Simulation summary

## the gas-phase reaction ZnH(OH) → ZnH + OH
PBE0-D3(BJ) results
remark: not checked against measurements
enthalpy of bond dissociation at 298 K: 411.4 kJ/mol
entropy change of the reaction at 298 K and 1 bar: 136 J/(mol K)

## gas-phase reaction CHF3 → CHF2 + F
ωB97M(2)//PBE0-D3(BJ) results
enthalpy of bond dissociation at 298 K: 527.6 kJ/mol

## gas-phase reaction TaFCl4 → TaFCl3 + Cl
PBE0-D3(BJ) results
enthalpy of bond dissociation at 298 K: 370.9 kJ/mol
entropy change of the reaction at 298 K and 1 bar: 154 J/(mol K)

## gas-phase reaction AlMe2(OSiH3) → AlMe(OSiH3) + Me
CCSD(T)//PBE0-D3(BJ) results
remark: not checked against measurements
enthalpy of bond dissociation at 298 K: 345.5 kJ/mol

## the gas-phase reaction SnF4(NH2Me) → SnF4 + MeNH2
r²SCAN-D4//PBE0-D3(BJ) results
remark: not checked against measurements
enthalpy of bond dissociation at 298 K: 136.0 kJ/mol

## the gas-phase reaction Mn(CF3)(CO)5 → Mn(CO)5 + CF3
CCSD(T)//PBE0-D3(BJ) results
remark: a large T1 diagnostic
enthalpy of bond dissociation at 298 K: 258.1 kJ/mol

## gas-phase reaction YCp3(C2H4) → YCp3 + C2H4
CCSD(T)//PBE0-D3(BJ) results
remark: not checked against measurements
enthalpy of bond dissociation at 298 K: 17.9 kJ/mol

## gas-phase reaction Ge(dmp)2 → Ge(dmp) + dmp, dmp: 3-dimethylaminopropyl
PBE0-D3(BJ) results
remark: not checked against measurements
enthalpy of bond dissociation at 298 K: 266.5 kJ/mol
entropy change of the reaction at 298 K and 1 bar: 227 J/(mol K)

## gas-phase reaction SiMe3(NHMe) → SiMe3 + NHMe
ωB97M-V//PBE0-D3(BJ) results
remark: not checked against measurements
enthalpy of bond dissociation at 298 K: 429.8 kJ/mol
reaction Gibbs energy, ΔrG, at T = 298 K and p = 1 bar: 380 kJ/mol
reaction Gibbs energy, ΔrG, at T = 500 K and p = 1 bar: 345 kJ/mol
reaction Gibbs energy, ΔrG, at T = 700 K and p = 1 bar: 310 kJ/mol

## gas-phase reaction Ca(OEt)2 → Ca(OEt) + OEt
CCSD(T)//PBE0-D3(BJ) results
remark: not checked against measurements
enthalpy of bond dissociation at 298 K: 406.8 kJ/mol

## gas-phase reaction Zr(CH2SiMe3)(NMe2)3 → Zr(NMe2)3 + CH2SiMe3
CCSD(T)//PBE0-D3(BJ) results
remark: not checked against measurements
enthalpy of bond dissociation at 298 K: 323.2 kJ/mol

## gas-phase reaction HfCl4(NH2Me) → HfCl4 + MeNH2
PBE0-D3(BJ) results
remark: not checked against measurements
enthalpy of bond dissociation at 298 K: 105.2 kJ/mol
entropy change of the reaction at 298 K and 1 bar: 150 J/(mol K)